Simulation summary

We ran r2SCAN+rVV10 with HSE06 band edges on interstitial Te in Cd4Te3Se (Pmm2) and found that its unpaired electrons (charge +2) is 0.00, its unpaired electrons (charge +1) is 1 and its unpaired electrons (charge 0) is 0.00.

When a (10-1)-oriented surface of BiSc6S3 (P21/m) (terminated by Bi (out of BiSc), with Sc beneath) is calculated with r²SCAN, the work function is 3.65 eV.